First-principles data

AgZn2AlS4 [I-42m], (102) surface plane, slab: large by the study of adsorption in HSE06+D4 (starting from r2SCAN's structures) → adsorption energy of CO by HSE06+D4 -0.70 eV
Sr2CaGeI2 [C2/m], (001) surface plane, slab: large by the study of adsorption in HSE06+D4 (starting from r2SCAN+rVV10's structures) → adsorption energy of CO by HSE06+D4 -0.77 eV
Li2ThTe3 [Fddd], (010) surface plane, slab: large by the study of adsorption in HSE06+D4 (starting from r2SCAN's structures) → adsorption energy of CO by HSE06+D4 -0.64 eV
CaSc2S4 [Pnma], (100) surface plane by the study of adsorption in HSE06+D4 (starting from r2SCAN's structures) → adsorption energy of CO by HSE06+D4 -0.59 eV
NiPdP4 [P21/c], (010) surface plane by the study of adsorption in HSE06+D4 (starting from r2SCAN+rVV10's structures) → adsorption energy of CO by HSE06+D4 -0.43 eV
CuBeGaSeS2 [Cc], (010) surface plane, slab: large by the study of adsorption in HSE06+D4 (starting from r2SCAN+rVV10's structures) → adsorption energy of CO by HSE06+D4 -0.71 eV
CoSiTe [P21/c], (100) surface plane, slab: large by the study of adsorption in HSE06+D4 (starting from r2SCAN+rVV10's structures) → adsorption energy of CO by HSE06+D4 -2.05 eV
LiIrO2 [R-3m], (0001) surface plane, slab: large by the study of adsorption in HSE06+D4 (starting from r2SCAN's structures) → adsorption energy of CO by HSE06+D4 -0.45 eV
Ca2HfP2Se [P-3m1], (01-12) surface plane, slab: large by the study of adsorption in HSE06+D4 (starting from r2SCAN's structures) → adsorption energy of CO by HSE06+D4 -0.85 eV
PtAl3 [Cmcm], (021) surface by the study of adsorption in HSE06+D4 (starting from r2SCAN's structures) → adsorption energy of CO by HSE06+D4 -0.77 eV
Y4Pt9Al24 [P-1], (001) surface plane by the study of adsorption in HSE06+D4 (starting from r2SCAN's structures) → adsorption energy of CO by HSE06+D4 -0.80 eV
Sm2YAu3Sb4 [Cc], (010) surface plane by the study of adsorption in HSE06+D4 (starting from r2SCAN's structures) → adsorption energy of CO by HSE06+D4 -0.78 eV
Ag2MoO4 [Pnma], (010) surface plane, slab: large by the study of adsorption in HSE06+D4 (starting from r2SCAN+rVV10's structures) → adsorption energy of CO by HSE06+D4 -0.84 eV, adsorption energy of H2O by HSE06+D4 -0.63 eV, adsorption energy of CO less that of H2O by HSE06+D4 -0.21 eV
Mg2NiF6 [P42/mnm], (110) surface by the study of adsorption in HSE06+D4 (starting from r2SCAN's structures) → adsorption energy of CO by HSE06+D4 -0.76 eV
Cu2ReCl6 [P21/c], (011) surface plane, slab: large by the study of adsorption in HSE06+D4 (starting from r2SCAN+rVV10's structures) → adsorption energy of CO by HSE06+D4 -0.83 eV
LiBaP [P4/nmm], (001) surface plane by the study of adsorption in HSE06+D4 (starting from r2SCAN's structures) → adsorption energy of CO by HSE06+D4 -0.53 eV